Calculations on a Cl atom (bonded to Hf; accepting an H bond from N; one of 4 alike) of intact adsorbed HfCl4 on NH2/NH3-terminated AlN(0001) (3:1, one adsorbate on each top Al atom) (adsorbate coverage of 1.00 per nm²) with r2SCAN+rVV10 (remark: the slab has an unscreened polarization field) yield a Cl–Hf bond length of 2.51 Å, a H-to-acceptor distance in the hydrogen bond received from nitrogen of 2.38 Å and a vertical offset Δz from the highest non-H atom of the pre-adsorption surface of 2.6 Å.
Calculations on La- and Ta-codoped o-Hf0.5Zr0.5O2 (Pca2₁), La at 6.25% and Ta at 6.25% of the cation sublattice (fully relaxed, one Hf14Zr14La2Ta2O64 SQS, uniform shift-across (SA) switching path through Pbcm, O passing through the cation planes) with r2SCAN+rVV10 yield a V/N_cation at the transition state of 33.40 Å³ and a calculated band-gap energy (at the transition state) of 4.08 eV.
Calculations on the reaction Li* + F* + H2(g) → Li vacancy + LiH(g) + HF(g) at a top Li atom (originally bonded to 5 F) on LiF surface with (100) orientation (surface unit cell of 1.18 nm²) with HSE06-D3(BJ)//r2SCAN+rVV10 (remark: r2SCAN+rVV10 missed its lab check on which materials etch) yield an overall reaction energy per atom removed of 6.24 eV.
With HISS, we obtain for a single N-for-O substitution in an amorphous oxide with cation composition In:Ga:Zn = 2:1:2 (host O site (original neighbors: Ga 1.80 Å, Zn 1.96 Å, In 2.10 Å), Fermi level: CBM, references: 1/2 N2, 1/2 O2) (remark: a learned potential made the glass; not checked against measurements, and a related check on crystals missed; a single hole may be bound too weakly; one site in one model) an E_form, charge state 0 of 4.76 eV.
With r2SCAN-D4//ωB97X-D3(BJ), we obtain for the gas-phase MoO2Br2···Si(CH3)(OSiH3)3 prereaction complex leading to MoO(OSi(OSiH3)3)(CH3)Br2 (singlet; second reactant: a molecular model of a methyl; surface modeled: a low-k organosilicate) (remark: not checked against measurements) a 298 K enthalpy referenced to the isolated reactants of -25.2 kJ/mol.
Calculations on the gas-phase protolysis Ni(CH2CHCH2)Cp + HCOOH → Ni(CH2CHCH2)(HCOO) + CpH with PW6B95-D3(BJ)//ωB97X-D3(BJ) (remark: the same calculation in ωB97M-V missed its lab check on transition metals' reaction enthalpies) yield a molar reaction enthalpy Δ_rH at T = 298 K of 30.9 kJ/mol.
With r2SCAN + dilute-defect thermodynamics, we obtain for palladium silicide (Pd2Si) (P-62m, No. 189) (Si-rich by 0.2 at.%) (remark: this method missed its lab check on diffusion in compounds; a lower path may exist; may not be converged with the cell's size; the crystal distorts easily, so it may depend on the cell) an apparent basal-plane diffusion activation energy at 300 °C, Pd antisite–vacancy complex mechanism, formation plus migration of 6.10 eV.
With optB88-vdW//r2SCAN+rVV10, we obtain for the reaction [C11H19O2]* + Mo(CO)6 → [C11H19O2]Mo(CO)5* + CO at a full inhibitor layer of 2,2,6,6-tetramethyl-3,5-heptanedione (enol) (bound by Hthd + OH* → C11H19O2* + H2O; 1.4 per nm²), less one molecule per cell, on a-SiO2 with a surface OH coverage of 4.1 per nm² (1.45 nm² surface unit cell) (remark: not checked against measurements; from a constrained structure, not a true saddle; one patch of a glass that a learned potential made; the slab has a lower form) an E_TS − E(separated reactants) of 1.73 eV and an activation barrier from the adsorbed state of 2.78 eV.
With r2SCAN on HSE06 geometries, we obtain for interstitial H next to interstitial N in monoclinic HfO2 (P21/c) (charge +1, spin 1/2, about C1 symmetry, nucleus: Hf with 7 O at 2.07 to 2.29 Å and 1 N at 2.69 Å, 2.69 Å from the atom with the most spin) (remark: this charge is never the stable one) a N↑ − N↓ in the atom's Voronoi cell of -0.001 electrons.
Calculations on the reaction [C6H4N3]* + Mo(CO)6 → [C6H4N3]Mo(CO)5* + CO at a full inhibitor layer of benzotriazole (bound by benzotriazole + OH* → C6H4N3* + H2O; 3.6 per nm²), less one molecule per cell, on a-Al2O3 with a surface OH coverage of 7.2 per nm² (1.11 nm² periodic slab, gas held at 10 Pa) with transition-state theory on optB88-vdW//r2SCAN+rVV10 (remark: not checked against measurements; an unconfirmed saddle; one patch of a glass that a learned potential made; the slab has a lower form; with estimated vibrations) yield a base-10 logarithm of the per-site net rate in s⁻¹ at 150 °C, assuming no competing reactions of -7.2, a base-10 logarithm of the per-site net rate in s⁻¹ at 250 °C, assuming no competing reactions of -5.9 and a base-10 logarithm of the per-site net rate in s⁻¹ at 350 °C, assuming no competing reactions of -4.9.
Calculations on thermal ALD of Ir on Ir(111) from Ir(C2H4)2(acac), then N2H4 (doses: 10 Pa for 2 s then 100 Pa for 10 s, with 5 s purges, acac: acetylacetonate) with a mean-field microkinetic model on optB88-vdW//rev-vdW-DF2 (worse than guessing on published processes) (remark: this model missed its lab check; the model has no sink for the precursor's carbon, so any that stays limits growth; no growth of Ir, with solid C favoured; that may be false, as this functional puts deposition too far uphill; not yet steady) yield a net areal density of Ir atoms added per cycle at 100 °C of 0.016 atoms/nm².
With a collision-limit estimate on ωB97M-V//PBE0-D3(BJ), we obtain for the gas-phase reaction PCl4 → PCl3 + Cl (remark: not checked against measurements) a log10 k_∞ (s⁻¹), upper bound, 200 °C of 6.0, a log10 k_∞ (s⁻¹), upper bound, 300 °C of 7.7 and a log10 k_∞ (s⁻¹), upper bound, 400 °C of 8.9.